Simulation summary

- NaP (space group P2₁2₁2₁), (001)-oriented surface, film thickness 15.1 Å: DFT-HSE06 calculated smallest direct gap 1.644 eV
- FeAsSe (space group P2₁/c), (010)-oriented surface, film thickness 8.7 Å: HISS calculated smallest direct gap 1.180 eV [experiment: bulk FeAsSe (arsenopyrite type, P21/c): band gap = 0.6 eV (ceramic, thermal gap, from resistivity at 600-900 K, resistivity vs temperature)]